Calculated properties

* Ag3 Mg4 (No. 139): AM05 (remark: doubtful: it includes the strain energy of another functional's geometry) formation energy -0.2 eV per atom
* O1 Se4 Y5 (No. 87): MACE-MPA-0 (machine-learned potential) elastic constant C44 24.16 GPa, Poisson's ratio (Hill average) 0.277, longitudinal speed of sound in a polycrystal 4.573 km/s, transverse speed of sound in a polycrystal 2.541 km/s, elastic Debye temperature 299.8 K
* Ag1 Ga2 P1 Se2 (No. 119), biaxially strained by +1% in the (001) plane: hybrid DFT (HSE06) calculated band gap 1.3 eV
* Sr5PbS6 (P-31m): PET-MAD-S 1.6 (machine-learned potential) volume 28 Å³ per atom